Task: estimate the DFT (PBEsol) result for tetragonal Al5Rh3Cu2 (space group P4/mmm, no. 123).
Answer: E_f -0.75 eV per atom

Task: estimate the r2SCAN meta-GGA result for cubic AlPtHfLi (space group F-43m, no. 216).
Answer: E_f -0.97 eV per atom